Calculated properties

F2 adsorbate on the (0001) surface of α-quartz SiO2 with a geminal silanol coverage of 9.7 per nm², molecular adsorbate, areal density 0.70 nm⁻² / r2SCAN+rVV10 (remark: at best metastable, as a reacted form is lower in r2SCAN+rVV10) / adsorption-induced deformation energy of the surface: 0.01 eV / energy cost of distorting the adsorbate from its free geometry to its adsorbed geometry: 0.00 eV / interaction energy (E_int) of the distorted fragments, adsorbate and surface: -0.20 eV / E_ads,nl (nonlocal dispersion part of the adsorption energy): -0.10 eV / zero-point vibrational energy difference upon adsorption: 0.02 eV / largest harmonic wavenumber of the adsorbed species: 967 cm^-1
SiMe2(NMe2)2 adsorbed on bare amorphous InGaZnO4, coverage 0.86 per nm², intact / HSE06-D3//r2SCAN+rVV10 (remark: not checked against measurements; one small patch, and a learned potential made the glass) / ΔE_ads (negative means binding): -2.11 eV
CO-adsorbed hydroxylated bixbyite Y2O3 (111) surface, 3.1 bridging OH groups/nm², molecular adsorbate, areal density 0.52 nm⁻² / r2SCAN+rVV10 / Q_Bader(adsorbate), net: -0.08 e / adsorption-induced vacuum level shift: 0.04 eV
gas-phase reaction [Lu(NEtMe)3]2 → 2 Lu(NEtMe)3 / a collision-limit estimate on ωB97M-V//PBE0-D3(BJ) (remark: not checked against measurements) / log10 of the upper limit to the high-pressure-limit rate constant (s⁻¹) at 200 °C: -9.0 / log10 of the upper limit to the high-pressure-limit rate constant (s⁻¹) at 300 °C: -3.9 / log10 of the upper limit to the high-pressure-limit rate constant (s⁻¹) at 400 °C: -0.3
HfB2 [P6/mmm], Ru on B's site, rich limits set by the pure elements or spontaneous vacancies, ignoring other compounds / optB86b-vdW on r2SCAN geometries (remark: not checked against measurements; may not be converged with the cell's size) / defect formation energy of dissolved Ru, Hf-rich chemical potentials, bulk Ru reference: 4.54 eV / defect formation energy of dissolved Ru, B-rich chemical potentials, bulk Ru reference: 6.10 eV
oxygen vacancy near the a-SiO2/a-InGaZnO4 interface (model 2), 5.4 Å into the amorphous SiO2 from interface 1, total charge 0, reaction: Si-Si + HCl → Si-Cl + H-Si / r2SCAN + harmonic transition-state theory (remark: one path at one site in one model; may include a change elsewhere in the stack; only H's modes are counted; no tunnelling; not checked against measurements) / forward-rate isotope ratio, H over D, at T = 125 °C: 1.8 / forward-rate isotope ratio, H over D, at T = 400 °C: 1.6 / reverse H/D kinetic isotope effect at 125 °C: 2.5 / reverse H/D kinetic isotope effect at 400 °C: 1.8
an isolated pair of neutral Nb and Sb atoms, lowest electronic state found, relative to the separate atoms / scalar-relativistic r2SCAN (remark: not checked against measurements) / interatomic potential at 0.35 Å: 8269.2 eV / interatomic potential at 0.4 Å: 5670.7 eV / interatomic potential at 0.45 Å: 4054.9 eV / interatomic potential at 0.5 Å: 3008.2 eV / interatomic potential at 0.6 Å: 1735.9 eV / interatomic potential at 0.7 Å: 1016.2 eV
(Mg, Si)-codoped GaN in the rocksalt structure (16.7% and 16.7% of cation sites, respectively), zero pressure, one Ga32Mg8Si8N48 SQS / r2SCAN (remark: not checked against measurements) / lattice parameter a: 4.190 angstrom
reconstructed clean β-Si3N4(0001) surface after replacement of 0.7 N atoms per nm² with 3 F each, 1.50 nm² surface cell / RPBE//r2SCAN+rVV10 (remark: a rebuilt layer, which a real surface needn't reach) / E_vac(modified) − E_vac(unmodified), each relative to the potential deep in the slab: 0.27 eV
Cl–H bond scission in adsorbed HCl on Mo(110) with a Cl precoverage of 5.3 × 10^14 cm⁻², surface cell area 1.12 nm² / rev-vdW-DF2 (remark: this method missed its lab check on clean surfaces' barriers; an adsorbed state may be short-lived; the saddle is mainly another motion than the bond's breaking) / activation energy (Ea) relative to the adsorbed reactant state: 0.19 eV
bare Cu(111), reaction [C4H9S]* + HfCp(NMe2)3 → NMe2* + [C4H9S]Hf(C5H5)(NMe2)2* (HfCp(NMe2)3 = (cyclopentadienyl)tris(dimethylamido)hafnium) at a full inhibitor layer of diethyl sulfide (bound by Et2S → C4H9S* + ½ H2; 2.7 per nm²), 1.48 nm² cell / r2SCAN+rVV10 (remark: an unconfirmed saddle) / transition-state Bader charge of the reacting Cu atom: 0.21 e / transition-state Bader charge of the reacting S atom: -0.21 e / transition-state Bader charge of the reacting Hf atom: 2.27 e / transition-state Bader charge of the reacting N atom: -1.14 e
gas-phase ion-pair formation e⁻ + MoPhCl5 → MoCl5⁻ + Ph⁺ + e⁻ / B2GP-PLYP-D3(BJ)//ωB97X-D3(BJ) (remark: not checked against measurements) / thermochemical threshold at 0 K: 5.36 eV
AlCl3 adsorbed on bare Si0.5Ge0.5(100), with buckled dimers (p(2×2)), coverage 0.82 per nm², intact / RPA+rSE@PBEsol//r2SCAN+rVV10 (remark: not checked against measurements; one random arrangement of the alloy; counts from the monomer, though the vapour can be largely dimers) / ΔE_ads (negative means binding): -2.03 eV
In-Ga-Zn oxide (amorphous, 1:2:1 metal atomic ratio), O atom (bonded to 2 Ga and 1 Zn at 1.85 to 2.04 Å), non-defective cell, melt-quench realization 4 / HSE06 on r2SCAN geometries (remark: such values missed their lab check; a learned potential made the glass) / ¹⁷O quadrupole coupling constant (C_Q): 4.67 MHz
O vacancy decorated with 2 H atoms near the amorphous Al2O3/amorphous InGa3Zn2O8 interface, depth in a-InGa3Zn2O8 = 2.6 Å, relative to interface 1 / HSE06 (remark: one site in one model; the passivant doesn't stay bonded at the defect; its depth differs with its charge) / total spin magnetization in charge state +4: 0.00 μ_B
S-doped InP (F-43m, 3.1×10²⁰ cm⁻³, 1.56% of P sites substituted), regular array of uncharged dopant atoms, r2SCAN+rVV10-optimized cell of the undoped host, spin-orbit effects omitted / LAK on r2SCAN geometries (remark: not checked against measurements) / band velocity renormalization v/v_undoped at the Fermi surface (corrected for Brillouin-zone folding): 1.01 / unfolded spectral weight at the Fermi wave vector kF: 97 % / S band character at EF: 3.0 % / band weight on replaced host atom (undoped, at FS): 0.6 %
gaseous AlBr3(SMe2), name: tribromo(dimethyl sulfide)aluminium / ωB97M-V//ωB97X-D3(BJ) (remark: not checked against measurements; spin-contaminated) / vertical photodetachment energy of the anion (loosely associated fragments): 4.96 eV
gaseous WI, name: tungsten monoiodide / ωB97M-V without VV10//ωB97X-D3(BJ) (remark: not checked against measurements) / isotropic static electronic polarizability: 13.8 Å^3
the gas-phase reaction Mo(NMe2)6 → Mo(NMe2)5 + NMe2 / PBE0-D3(BJ) / d(Mo-N) to the leaving ligand in the reactant: 2.021 angstrom / Wiberg-Mayer bond order to the leaving group (total): 0.85 / reciprocal of the compliance constant of the bond that breaks: 261 N/m / Bader fragment charge of the leaving ligand before dissociation: -0.41 e / electronic dissociation energy with fragments kept at their geometries in the reactant: 242 kJ/mol
zb-Al0.83Sc0.17N:Lu with Lu on 12.5% of cation sites, zero pressure, one Al34Sc8Lu6N48 SQS / LDA (remark: not checked against measurements) / energy above the wurtzite phase: 98.5 meV per formula unit
CHCC adsorbed on Al-terminated Al3Ti(110) / RPBE//rev-vdW-DF2 (remark: the same calculation in rev-vdW-DF2 missed its lab check) / E_f (vs. CH4(g), H2(g)): 4.94 eV
one V atom on free-standing graphene with a divacancy whose 4 rim atoms are each terminated by one H, at its adsorption site / r2SCAN+rVV10 / Bader charge of V: 1.18 e / Hirshfeld moment on V: 2.49 μ_B / spin moment of the whole cell (N↑ − N↓): 3 μ_B / nearest-neighbor V–H distance: 1.89 angstrom / nearest-neighbor V–C distance: 2.14 angstrom
disilicon dinitride oxide [Cmc21, no. 36], vacant N site adjacent to an Al atom occupying a Si lattice site (Va_N–Al_Si), charge +1, spin 1/2, about C1 symmetry, nucleus: N with 3 Si at 1.69 to 1.74 Å, 1.69 Å from the atom with the most spin / r2SCAN on HSE06 geometries (remark: this charge is never the stable one; not fully relaxed; in a test radical the isotropic part was over 25% off the all-electron value) / isotropic part of the nitrogen-14 hyperfine tensor: 13.8 MHz / ¹⁴N dipolar HFCC A_dip (A∥ = A_iso + 2A_dip): 2.96 MHz
4H-SiC (P63mc) with Ga on 6.25% of the C sites (3.0×10²¹ cm⁻³), periodic array of neutral dopants, site beside 4 Si (hexagonal), at the undoped r2SCAN lattice, site symmetry 3m, no spin-orbit coupling / TASK on r2SCAN geometries (remark: not checked against measurements; another form is close in energy, and other methods may prefer it; the valence band edge is ill-defined) / energy shift on doping of the lowest component of the split valence band maximum in the majority-spin channel: -0.281 eV / majority-spin VB edge spectral weight in the lowest split component: 69 % / dopant-induced shift ΔE of the second-lowest sublevel of the majority-spin valence-band edge: 2.467 eV / majority-spin spectral weight of the second-lowest VBM sublevel: 21 %